With DFT (PBEsol), we obtain for NaSnIrH₆ (space group #156) an electron effective mass m* of 0.65 m_e.

With SG4, we obtain for Cu3Au-type Mg₃In a density of states N(E) averaged over approximately EF ± 0.2 eV of 0.398 states/eV per atom and an average band velocity magnitude at EF of 10.61 10⁵ m/s.

With r2SCAN meta-GGA, we obtain for LiVN₂ (space group #122) (remark: without LO-TO splitting) a highest optical phonon frequency at Γ of 918 cm⁻¹.

With HSEsol, we obtain for Co₂SnGe₂ (space group #164) (keeping the Co₂GaGe₂ lattice) a density of states N(E) averaged over approximately EF ± 0.2 eV of 0.248 states/eV per atom.

With Tersoff (force field), we obtain for ordered Ge₀.₂₅Si₀.₇₅ (space group #9) (under uniaxial strain of +1.5% in the [100] direction) an E_strained − E_unstrained of 1.475 meV/atom and an applied uniaxial stress (σ > 0 for tension) of 1.674 GPa.

Calculations on InSiO₃ (space group #162) with r2SCAN meta-GGA yield an electron effective mass m* of 0.35 m_e.

With r2SCAN meta-GGA, we obtain for Ca2InSbO6 (space group C2/m) a lowest Γ-point phonon frequency excluding acoustic modes (imaginary reported as negative) of 59.42 cm⁻¹, an average high-frequency dielectric constant of 3.868 and a n_avg (long-wavelength limit, mean over directions) of 1.967.

With TASK, we obtain for ScGa₂N₃ (space group #44) an electron effective mass m* of 0.34 m_e.

With r2SCAN meta-GGA, we obtain for IrAl₇ (space group #65) (remark: without LO-TO splitting) a highest optical phonon frequency at Γ of 385 cm⁻¹.

Calculations on Hg3ZnSeTe3 (space group Pmm2) (+2.4% biaxial strain in the (001) plane) with PET-OMAD-S (machine-learned potential) (remark: without LO-TO splitting) yield a highest optical phonon frequency at Γ of 177 cm⁻¹.

With CAM-B3LYP, we obtain for ordered Hf₀.₈Ti₀.₂S₁.₂Se₀.₈ (space group #156) (+1% [11̄00] uniaxial strain, lateral dimensions fixed) a computed VBM–CBM gap of 3.45 eV.

With DFT-LDA, we obtain for MgHf3C (space group Pm-3m) a lowest Γ-point phonon frequency excluding acoustic modes (imaginary reported as negative) of 129.6 cm⁻¹.

With TM, we obtain for TaPt₆Al (space group #123) a density of states N(E) averaged over approximately EF ± 0.2 eV of 0.207 states/eV per atom.

Calculations on MoFe₃Si₂ (space group #123) (+1.6% [001] uniaxial strain, lateral dimensions fixed) with HSE06 hybrid DFT yield a lowest Γ-point phonon frequency excluding acoustic modes (imaginary reported as negative) of 142.0 cm⁻¹.

With PBEsol+SOC, we obtain for L12 Ni₃Fe (-3% [110] uniaxial strain, lateral dimensions fixed) a computed VBM–CBM gap of 0.00 eV.

Calculations on Hf₂TiS₆ (space group #164) (biaxially strained by +2% in the (0001) plane) with HSE06+D3 yield a length of lattice vector a of 3.620 Å, a lattice parameter c of 17.75 Å, a crystallographic density Dx of 4.923 g/cm3, an average nearest-neighbour interatomic distance of 2.510 Å, a shortest bond length from Ti to its first coordination sphere of 2.463 Å and a maximum first-shell bond length around titanium of 2.463 Å.